First-principles data

With LDA, we obtain for Hf2S6V (space group R-3, #148) a net magnetization of 0.11 μ_B/atom.

With HSEsol, we obtain for Ga2Mn3Si (space group Cmmm, #65) a N(E) within ~0.2 eV of E_F of 0.433 states/eV per atom, a spin polarization P close to the Fermi level of -33.57 % and a largest atomic spin magnetic moment of 3.913 Bohr magnetons.